rev-vdW-DF2 gives an ordered monolayer of the phosphonic acid C18H39O3P (R-PO(OH)2 → RPO3H* + ½ H2, R = octadecyl) on pristine (001) surface of β-Mo₂N (3.69 molecules/nm², 2 per cell) (remark: this kind of calculation missed its lab check; r2SCAN+rVV10's magnetism here may be an artefact; protons moved, so the layer isn't quite the equation's product) a monolayer thickness (from the uncoated surface's top atom to the molecules', not counting H) of 18.4 Å.